DFT results

Al<sub>8</sub>Mo<sub>3</sub> in C2/m, carbon interstitial defect, cell with β = 101° | RPBE + defect scattering theory (remark: not checked against measurements; only the initial slope, as a whole at.% may add far less; may not be converged with the cell's size) | direction-averaged residual resistivity per atomic percent in the dilute limit: 5420 μΩ cm per at.%
Al<sub>2</sub>Ti in Cmmm, 0.2 at.% excess Ti, with the a axis shorter than b | PBEsol + transition-state theory with r²SCAN vibrations (remark: the same calculation in r2SCAN missed its lab check on diffusion in compounds; a lower path may exist) | Arrhenius activation energy of the b-axis net-transport diffusion coefficient (not the tracer one) of Al at 300 °C: 2.95 eV | log10 of the mass-transport (non-tracer) diffusion coefficient of Al along the b axis in cm²/s at 100 °C: -41.4 | log10 of the mass-transport (non-tracer) diffusion coefficient of Al along the b axis in cm²/s at 300 °C: -27.4 | log10 of the mass-transport (non-tracer) diffusion coefficient of Al along the b axis in cm²/s at 400 °C: -23.6